When O-site H (H_O) in an amorphous InGaZnO$_{4}$ model cooled at 270 K/ps (charge state +1, H bonded to Zn (1.72 Å) and In (1.95 Å), closest O 2.62 Å away from H) is calculated with r2SCAN (remark: a learned potential made the glass; this method's wavenumbers just missed their lab check), the highest H vibrational frequency in the harmonic approximation is 1422 1/cm and the net Bader charge of H is -0.46 e.

We ran r2SCAN on interstitial H in amorphous In-Ga-Zn-O with an In:Ga:Zn atomic ratio of 1:2:1 (charge state -1, H bonded to Zn (1.55 Å) and Ga (2.06 Å), closest O 2.43 Å away from H) (remark: a learned potential made the glass; this method's wavenumbers just missed their lab check) and found that its highest H vibrational frequency in the harmonic approximation is 1842 1/cm and its net Bader charge of H is -0.40 e.

When an O vacancy holding one H in amorphous Ga-Zn oxide (Ga:Zn = 1:2) (charge +1, with H bonded to Ga at 1.55 Å, and 2.65 Å from the nearest O) is calculated with r2SCAN (remark: a learned potential made the glass; this method's wavenumbers just missed their lab check), the highest H vibrational frequency in the harmonic approximation is 1896 1/cm and the net Bader charge of H is -0.37 e.

When interstitial H in amorphous In-Ga-Zn-O with an In:Ga:Zn atomic ratio of 2:2:1 (In–H–In bridge in charge state -1, bonds of 1.89 and 2.00 Å, min. H···O separation 2.52 Å) is calculated with r2SCAN (remark: a learned potential made the glass; this method's wavenumbers just missed their lab check), the highest H vibrational frequency in the harmonic approximation is 1360 1/cm and the net Bader charge of H is -0.47 e.

We ran r2SCAN on V_O containing one H in amorphous In_2Ga_1Zn_2O_x (defect charge +1, In–H bond of 1.76 Å, H to nearest O 2.65 Å) (remark: a learned potential made the glass; this method's wavenumbers just missed their lab check) and found that its highest H vibrational frequency in the harmonic approximation is 1632 1/cm and its net Bader charge of H is -0.39 e.

We ran r2SCAN on one H sitting in an O vacancy of amorphous In-Si oxide having In:Si = 5:1 (charge state -1, H bonded to Si (1.51 Å) and In (2.26 Å), closest O 2.45 Å away from H) (remark: a learned potential made the glass; this method's wavenumbers just missed their lab check) and found that its highest H vibrational frequency in the harmonic approximation is 1992 1/cm and its net Bader charge of H is -0.73 e.

When one H sitting in an O vacancy of amorphous Ga-Zn oxide having Ga:Zn = 1:5 (+1 charge state, H coordinated by three Zn (1.66, 1.74, 2.12 Å) and 2.80 Å from the closest O) is calculated with r2SCAN (remark: a learned potential made the glass; this method's wavenumbers just missed their lab check), the highest H vibrational frequency in the harmonic approximation is 1474 1/cm and the net Bader charge of H is -0.44 e.

We ran r2SCAN on an O vacancy holding one H in amorphous In-Ga-Zn oxide (In:Ga:Zn = 3:1:1) (charge -1, with H bonded to In at 1.75 Å, Zn at 1.99 Å, and 2.41 Å from the nearest O) (remark: a learned potential made the glass; this method's wavenumbers just missed their lab check) and found that its highest H vibrational frequency in the harmonic approximation is 1712 1/cm and its net Bader charge of H is -0.41 e.

When an O vacancy holding one H in amorphous In-Ga-Zn oxide (In:Ga:Zn = 2:1:1) (charge +1, with H bonded to Zn at 1.65 Å, In at 2.04 Å, and 2.78 Å from the nearest O) is calculated with r2SCAN (remark: a learned potential made the glass; this method's wavenumbers just missed their lab check), the highest H vibrational frequency in the harmonic approximation is 1497 1/cm and the net Bader charge of H is -0.46 e.

When one H sitting in an O vacancy of amorphous Sn-Zn oxide having Sn:Zn = 1:2 (Zn–H–Zn bridge in charge state -1, bonds of 1.62 and 1.78 Å, min. H···O separation 2.37 Å) is calculated with r2SCAN (remark: a learned potential made the glass; this method's wavenumbers just missed their lab check), the highest H vibrational frequency in the harmonic approximation is 1565 1/cm and the net Bader charge of H is -0.44 e.

We ran r2SCAN on V_O containing one H in amorphous In_4Ga_2Zn_3O_x (charge state +1, H bonded to Ga (1.64 Å) and In (1.92 Å), closest O 2.66 Å away from H) (remark: a learned potential made the glass; this method's wavenumbers just missed their lab check) and found that its highest H vibrational frequency in the harmonic approximation is 1677 1/cm and its net Bader charge of H is -0.45 e.

When interstitial H in amorphous In-Ga-Zn-O with an In:Ga:Zn atomic ratio of 1:3:6 (-1 charge state, H coordinated by three Zn (1.71, 1.76, 1.93 Å) and 2.40 Å from the closest O) is calculated with r2SCAN (remark: a learned potential made the glass; this method's wavenumbers just missed their lab check), the highest H vibrational frequency in the harmonic approximation is 1409 1/cm and the net Bader charge of H is -0.47 e.

When one H sitting in an O vacancy of amorphous In-Zn oxide having In:Zn = 1:2 (In–H–In bridge in charge state +1, bonds of 1.90 and 1.94 Å, min. H···O separation 2.50 Å) is calculated with r2SCAN (remark: a learned potential made the glass; this method's wavenumbers just missed their lab check), the highest H vibrational frequency in the harmonic approximation is 1532 1/cm and the net Bader charge of H is -0.47 e.

We ran r2SCAN on interstitial H in amorphous In-Ga-Zn oxide (In:Ga:Zn = 3:2:1) (charge -1, with H bonded to In at 1.85 Å, In at 1.87 Å, and 2.34 Å from the nearest O) (remark: a learned potential made the glass; this method's wavenumbers just missed their lab check) and found that its highest H vibrational frequency in the harmonic approximation is 1643 1/cm and its net Bader charge of H is -0.43 e.

We ran r2SCAN on V_O containing one H in amorphous In_10Ga_1Zn_1O_x (In–H–In bridge in charge state +1, bonds of 1.85 and 2.01 Å, min. H···O separation 2.58 Å) (remark: a learned potential made the glass; this method's wavenumbers just missed their lab check) and found that its highest H vibrational frequency in the harmonic approximation is 1463 1/cm and its net Bader charge of H is -0.46 e.

We ran r2SCAN on H_i defect in amorphous In-Zn oxide, cation ratio In:Zn = 1:3 (Zn–H–Zn bridge in charge state -1, bonds of 1.66 and 1.74 Å, min. H···O separation 2.53 Å) (remark: a learned potential made the glass; this method's wavenumbers just missed their lab check) and found that its highest H vibrational frequency in the harmonic approximation is 1427 1/cm and its net Bader charge of H is -0.43 e.